DFT results

single Ta adatom on 1.5% biaxially tensile-strained W(110) | r2SCAN+rVV10 | minimum adatom–W distance in the ground-state adsorption geometry 2.52 Å | height above the topmost atom of the clean surface at the most stable adsorption site 1.89 Å | net Bader charge at the lowest-energy adsorption site 0.29 e | absolute Hirshfeld spin moment of the adatom at its most stable site 0.00 Bohr magnetons